Simulation summary

Compound  Space group  Case  Method  Result
W-Pt compound WPt4  I4/m  -  vdW-DF-C09  near-Fermi-level density of states (DOS, window half-width ≈ 0.2 eV) 0.855 states/eV per atom
molybdenum osmium telluride Mo2OsTe4  P-1  -  DFT-r2SCAN  formation energy -0.30 eV/atom
Cu-Ta-Nb-Ru compound CuTa3Nb2Ru6  P4mm  -  DFT-PBEsol  bulk modulus 247 GPa
tantalum tin platinum sulfide TaSn2PtS8  P2/m  -  TPSS  near-Fermi-level density of states (DOS, window half-width ≈ 0.4 eV) 0.235 states/eV per atom
C5H9NO3S  P1  at 4.5 GPa  HSE06+D3(BJ)  lowest optical phonon frequency at Γ (imaginary shown as negative) 97.08 cm^-1
tin oxide SnO  Pmn21  +6.75% shear strain between [100] and [001]  r2SCAN+rVV10  hole effective mass m_h* harmonically averaged over directions 0.720 m0
Mn-Fe compound Mn5Fe  Cm  +1.6% biaxial strain in the (100) plane, other dimensions held  HSEsol  near-Fermi-level density of states (DOS, window half-width ≈ 0.2 eV) 0.835 states/eV per atom
Nb3VS6Se2  P3m1  -  rVV10  near-Fermi-level density of states (DOS, window half-width ≈ 0.4 eV) 0.625 states/eV per atom; max. atomic spin moment m_s 0.899 Bohr magnetons